Calculated properties

## Cr(100) on a SiC2N4(100) substrate
r2SCAN+rVV10 results
shortest interfacial contact distance: 1.97 Å
interfacial dipole energy: -2.81 eV

## P63/mmc Cd(0001) on Cmcm AgCuS(001)
r2SCAN+rVV10 results
shortest interfacial contact distance: 2.74 Å
interfacial dipole energy: -1.35 eV

## Sn(110) contact to Cu2MgSiSe4(010)
r2SCAN+rVV10 with HSE06 band edges results
remark: this method failed a lab check: a barrier's change between two metals on one substrate
Schottky barrier Φ_n: 0.91 eV
Schottky barrier Φ_p: 1.20 eV

## AuSn/AlN(0001) stack
r2SCAN with HSE06 band edges results
remark: this method failed its lab check
Schottky barrier Φ_n: 2.46 eV
Schottky barrier Φ_p: 3.15 eV

## Fddd TiSi2(001) on R-3m Bi2Se3(0001)
r2SCAN+rVV10 results
remark: this method failed a lab check: work of separation
interfacial work of separation: 0.77 J/m^2

## graphite/monolayer SnS contact
r2SCAN+rVV10 with HSE06 band edges results
remark: this method failed a lab check: a barrier's change between two contacts, against spectra
Schottky barrier Φ_n: 1.789 eV
Schottky barrier Φ_p: 0.349 eV

## cubic TaN(100) on a HfSiS(001) substrate
r2SCAN+rVV10 results
interfacial work of separation: 1.25 J/m^2
shortest interfacial contact distance: 2.65 Å
contact potential difference Φ(TaN) − Φ(HfSiS): -1.56 eV

## Tl(0001)/monolayer MoSSe (S side down) contact
r2SCAN+rVV10 with HSE06 band edges results
remark: this method failed a lab check: a barrier's change between two contacts, against spectra
Schottky barrier Φ_n: 0.176 eV
Schottky barrier Φ_p: 1.771 eV